{"formula": "ordered AlAs0.8Sb0.2", "sg": "I-4m2", "case": "-0.5% uniaxial strain parallel to [001]", "xc": "HSE", "calculated band gap [eV]": 1.76}
{"formula": "B19′ TiPd", "xc": "r²SCAN", "calculated band gap [eV]": 0.00}
{"formula": "FrScTe2", "sg": "P63/mmc", "xc": "HSE", "volume [Å³ per atom]": 36.8}
{"formula": "BiSbTe2Br2", "sg": "Pm", "xc": "HSE06+D3(BJ)", "highest zone-centre vibration of the computed cell [cm⁻¹]": 186.0, "energy of mixing from SbTeBr and BiTeBr in the P21/m structure [meV/atom]": -0.495}
{"formula": "indium rhodium silicide (InRh2Si)", "sg": "P4/mmm", "xc": "MACE-MPA-0 (machine-learned potential)", "energy of formation [eV per atom]": -0.63}
{"formula": "AgCuHgSnTe4", "sg": "I-4", "case": "4 GPa", "xc": "r²SCAN", "lowest optical phonon at the zone centre (negative if imaginary) [cm⁻¹]": 15.69}
{"formula": "silver cadmium aluminum selenide (AgCd2AlSe4)", "sg": "I-42m", "xc": "DFT-LDA", "hole mass (harmonic mean over directions) [m_e]": 0.259}
{"formula": "RuAl2", "sg": "I4/mmm", "case": "+2.25% uniaxial strain along [001]", "xc": "PET-OMAD-S (machine-learned potential)", "energy relative to the unstrained cell [meV/atom]": 3.888, "uniaxial stress, positive in tension [GPa]": 3.931}